| crystal | symmetry | system | functional | remark | result |
|---|---|---|---|---|---|
| amorphous In-Zn oxide (In:Zn = 1:2) | - | O atom (neighbours Zn at 1.96 Å (which has 4 O), Zn at 2.00 Å (4 O), Zn at 2.04 Å (4 O), In at 2.30 Å (6 O)), defect-free, quenched sample 2, 1 eV broadening, energy scale calibrated to ZnO's measured peak | LAK with a full core hole on r2SCAN geometries | not checked against measurements; a learned potential made the glass | maximum cross-section σ$_{max}$ of the 1st of 3 O K-edge absorption peaks 1.08 Mb; oxygen K-edge photoabsorption cross section at peak 2 of 3 0.97 Mb; O K-edge absorption cross section at the 3rd of 3 peaks 0.38 Mb |
| amorphous indium gallium zinc oxide with an atomic ratio of In:Ga:Zn = 2:1:3 | - | In atom (bonded to 5 O; to 4 O without the defect; 2.11 Å from the defect) at an O vacancy (charge +2; the missing O was bonded to 3 In and 1 Zn; nearest metals In at 2.1 Å, In at 2.4 Å, In at 2.7 Å, Zn at 2.8 Å and Zn at 3.4 Å) | LAK on r2SCAN geometries | such values missed their lab check, which had only other elements; a learned potential made the glass; includes a lasting rearrangement of the glass | C_Q(¹¹⁵In) -313 MHz |
| wurtzite GaN | P63mc | Ir on Ga's site, in its lowest form at each charge | HSE06 | a doubtful electronic state; not checked against measurements | (+1/0) charge transition level above the VBM at -1.5% hydrostatic volume change 1.953 eV; (+1/0) charge transition level above the VBM at +1.5% hydrostatic volume change 1.924 eV; ε(+1/0) − E$_{VBM}$ at +2% biaxial (001) strain 1.787 eV; (+1/0) charge transition level above the VBM at -1% strain under uniaxial stress along [100], most favorable defect orientation 1.930 eV; (+1/0) charge transition level above the VBM at +1% strain under uniaxial stress along [100], most favorable defect orientation 1.927 eV |
| amorphous HfO$_2$/monolayer MoS$_2$ stack | - | S atom (bonded to 3 Mo at 2.35 to 2.37 Å; 3.1 Å from the defect's centre; 1.5 Å into the monolayer MoS2 from the other interface) at an S vacancy (charge -2; spin moment 2 μB; 1.5 Å into the monolayer MoS2 from the interface) in a stack | HSE06 ΔSCF on HSE06+D3(BJ) geometries | atoms' shifts narrowly missed their lab check; one small model of the interface; the mean of any spin-split line | S 2p core-level shift (CLS) referenced to the same atom in the defect-free cell -0.92 eV |
| wurtzite AlN | P63mc | vanadium (V, which isn't a vacancy) on Al's site, charge -1, spin 3/2, about C1 symmetry, nucleus: Al with 4 N at 1.86 to 1.91 Å, 3.03 Å from the atom with the most spin | DD-PBE0 on HSE06 geometries | the sign means little, as η is near 1 | aluminum-27 nuclear quadrupole coupling eQV_zz/h -1.49 MHz |
| NH$_2$ on the fully C–H terminated 4H-SiC(000$\bar{1}$) surface | - | molecular adsorption, coverage 1.02 nm⁻² | r2SCAN+rVV10 | not checked against measurements; at best metastable, as a reacted form is lower in r2SCAN+rVV10; a bond of the surface opens | adsorption energy E$_{ads}$ (negative = exothermic) -0.52 eV |
| OH-terminated α-cristobalite SiO$_2$(101) with 4.9 OH nm⁻² as single silanols | - | reaction Mg-O-H* + SiMe3(NMe2) → Mg-O-SiMe3* + HNMe2 (next cycle's ligand exchange; following O-H* + MgCp2 → O-Mg(C5H5)* + CpH and then O-Mg(C5H5)* + H2O → O-Mg(OH)* + CpH; the grafted Mg is bonded to two O and one OH of the surface), 1.63 nm² supercell | RPBE//r2SCAN+rVV10 | r2SCAN+rVV10 missed its lab check on barriers; a higher saddle may lie on the way; other bonds change too; the reference surface relaxed to a lower form; the saddle covers only part of the step; the starting fragment isn't quite the equation's | E$_a$,rev (from adsorbed products) 1.55 eV; overall energy barrier including desorption (largest rise from any state to a subsequent one) 0.83 eV |
| CH$_3$CH$_2$I(a) → CH$_2$CH$_2$I(a) + H(a) on Ru(0001) precovered with 1.3 1,5-COD/nm² | - | 1.59 nm² cell, cod: 1,5-cyclooctadiene | optB88-vdW//rev-vdW-DF2 | the same calculation in rev-vdW-DF2 missed its lab check on clean surfaces' barriers; the saddle is mainly another motion than the bond's breaking; a reactant or product has no intact minimum; the clean surface's cell may differ in width; the clean surface's value is doubtful; further bonds break past the saddle | transition-state destabilisation relative to the clean surface, both energies referenced to the gas (positive = less stable) 0.15 eV |
| zinc-blende GaAs | F-43m | As on Ga's site next to a vacancy of Ga, charge -2, spin 1/2, about Cs symmetry, nucleus: As with 2 Ga at 2.47 Å and 1 As at 2.50 Å, 4.36 Å from the atom with the most spin | DD-PBE0 on HSE06 geometries | the isotropic part lacks core polarization | A$_{iso}$(⁷⁵As) -28.9 MHz; ⁷⁵As anisotropic hyperfine constant b (A∥ = a + 2b) 39.4 MHz |
| clean In$_2$O$_3$(111) (bixbyite, space group Ia-3) | - | surface In atom (bonded to 4 O, and to 2 F of the adsorbate; 1.0 Å below the adsorbate-free surface's top heavy atom) beside reacted WF6 (split into F5W (on In and O) and F (on In)), coverage = 0.56/nm2 | PBEsol ΔSCF on r2SCAN+rVV10 geometries | its lab check passed, but had no case like this; other products may be lower | XPS chemical shift of In 3d5/2 from the substrate component 0.41 eV |
| gas-phase dissociative electron attachment e⁻ + BMe3(SMe2) → BMe2(SMe2)⁻ (as loosely held pieces) + CH3 | - | - | ωB97M-V//ωB97X-D3(BJ) | not checked against measurements | thermochemical onset at 0 K 2.69 eV |
| pristine Au(111) | - | ordered monolayer of the phosphonic acid C11H25O3P (R-PO(OH)2 → RPO3H* + ½ H2, R = undecyl) | optB88-vdW on rev-vdW-DF2 geometries | not checked against measurements; without the herringbone reconstruction; a small difference, which magnifies errors | differential reaction energy per molecule from 3.43 to 3.92 molecules/nm² (negative = favorable) -1.7 eV; differential reaction energy per molecule from 3.92 to 4.58 molecules/nm² (negative = favorable) -2.4 eV |
| free-standing (101)-oriented anatase TiO$_2$ film (I41/amd, 6 cation layers thick) | - | unpassivated slab, 2×1 in-plane supercell, 1 Ca in place of Ti and 1 missing O per 39 Å², dopants in the second cation plane | r2SCAN+rVV10 | not checked against measurements | average effective coordination number (ECN) of calcium atoms 5.8; avg. bond length (Ca) 2.250 angstrom; ⟨q$_{Bader}$⟩ of Ca 1.57 e; smallest separation between calcium and a vacant oxygen site 4.06 angstrom; mean per-bond change in bond vector at large distances from the dopants 0.02 angstrom |
| monoclinic (P21/c) ZrO2 with V on 6.25% of the cation sites and N on 3.12% of the anion sites | - | stress-free, one quasi-random Zr30V2O62N2 cell | HSE06 | not checked against measurements | calculated electronic band gap (counting any defect levels) 4.05 eV |
| amorphous indium gallium zinc oxide with an atomic ratio of In:Ga:Zn = 1:1:2 | - | H atom (neighbours Zn at 1.66 Å (which has 3 O), Zn at 1.81 Å (3 O); nearest O at 2.61 and 2.87 Å) at an O vacancy holding one H (charge +1; as H on metal; the missing O was bonded to 1 In and 2 Zn; nearest metals Zn at 1.9 Å, Zn at 1.9 Å, In at 2.8 Å, Ga at 3.2 Å and Ga at 3.4 Å) | HSE06 on r2SCAN geometries | such values missed their lab check, which had only other elements; a learned potential made the glass; the sign means little, as η is near 1 | ²H quadrupole coupling constant C_Q 0.039 MHz; η$_Q$ 0.91 |
| bare monoclinic ZrO2(-111) | - | ordered monolayer of the carboxylic acid C7H5F9O2 (R-COOH → RCOO* + H*, R = 1H,1H,2H,2H-perfluorohexyl, H* on a surface anion), 2.25 molecules per nm², 1 per cell | BEEF-vdW on rev-vdW-DF2 geometries | not checked against measurements | reaction energy per molecule relative to the uncoated surface and gas-phase molecules (negative = favorable) -2.33 eV |
| elementary step cyclo-CH(O)CHCHCHCH* → (Cp)* + O* over Cu(111) | - | - | rev-vdW-DF2 | - | O–C distance in the transition state, breaking bond 1.87 angstrom; modulus of the imaginary harmonic frequency of the transition structure on a rigid slab 436 1/cm; net QTAIM charge on the adsorbate in the transition state -0.85 e; change in forward activation energy on including zero-point energy -0.04 eV |
| reactant complex of the gas-phase oxidative addition Cu(hfac) + HI → CuH(hfac)I | - | singlet; hfac: hexafluoroacetylacetonate | PW6B95-D3(BJ)//ωB97X-D3(BJ) | not checked against measurements | enthalpy change from the free reactants at 298 K -79.1 kJ/mol |
| MoC | P-6m2 | Ge on Mo's site | optB86b-vdW on r2SCAN geometries | not checked against measurements | heat of solution of germanium (references: bulk Ge and bulk Mo) 5.03 eV |
| O diffusion toward the bulk at the Pd(111) surface | - | O coverage 10.1 nm⁻² (6 per cell), least strongly bound atom, lowest-energy adsorption site → lowest-energy subsurface site (depth ≤ 2.15 Å), others stay on the surface | BEEF-vdW + harmonic transition-state theory on rescaled rev-vdW-DF2 geometries and vibrations | not checked against measurements; the highest saddle may be that of a move along the surface; rough, as the saddle is mainly a motion of other atoms; the saddle leads to a state with another adatom moved | log10 k (k in s⁻¹) at 200 °C 7.4; log10 k (k in s⁻¹) at 300 °C 8.4; log10 k (k in s⁻¹) at 400 °C 9.1 |
| amorphous gallium-zinc oxide (1:2 Ga:Zn) | - | O atom (bonded to 2 Ga and 1 Zn; to 2 Ga and 2 Zn without the defect; 2.67 Å from the defect) at interstitial H (charge -1; as a hydroxyl; nearest metals Zn at 2.5 Å, Zn at 2.6 Å, Ga at 2.7 Å, Zn at 2.7 Å and Ga at 2.7 Å) | r2SCAN | not checked against measurements; a learned potential made the glass; metals trap two of the electrons, and in HSE06 such forms are almost never as stable as charge +1; includes a lasting rearrangement of the glass; without the cell's charged background, about 0.2 eV higher per unit of positive charge; with the core hole its sign may differ | O 1s BE shift (initial state only) vs. mean O BE of the defect-free film 0.33 eV; initial-state O 1s core-level shift (CLS) from the same atom's binding energy in the pristine structure -0.90 eV |
| c-boron nitride | - | N on the B site ($\mathrm{N_{B}}$), charge +1, spin 1/2, about C3v symmetry, nucleus: B with 4 N at 1.55 to 1.57 Å, 2.8 Å from the atom with the most spin, mean of 3 alike | HSE06 | in a test radical the isotropic part was over 25% off the all-electron value | ¹¹B isotropic HFCC 0.13 MHz; axial part b of the boron-11 hyperfine tensor (where A∥ = a + 2b) 0.82 MHz |
| rutile stannic oxide | - | Zn at the Sn position ($\mathrm{Zn_{Sn}}$), charge +1, spin 3/2, about Cs symmetry, nucleus: Sn with 6 O at 2.01 to 2.15 Å, 2.15 Å from the atom with the most spin, mean of 2 alike | HSE06 | a lower, rearranged state exists | spin density integrated over the atom's Voronoi cell -0.006 electrons; N$_s$↑ − N$_s$↓ in the atom's PAW sphere -0.004 electrons; PAW-sphere p spin population of the atom -0.007 electrons; d-projected spin magnetization within the atom's PAW sphere -0.002 electrons; atomic f spin population ρ$_f$ (PAW sphere) 0.001 electrons |
| 2H-molybdenum ditelluride | - | Li at the Mo position ($\mathrm{Li_{Mo}}$) | r2SCAN+rVV10 | this charge state isn't settled | shortest Li–Te bond length, q = -1 2.68 angstrom; distance of the Li atom from the lattice site, charge -1 0.53 angstrom; shortest Li–Te bond length, q = -2 2.71 angstrom; distance of the Li atom from the lattice site, charge -2 0.30 angstrom |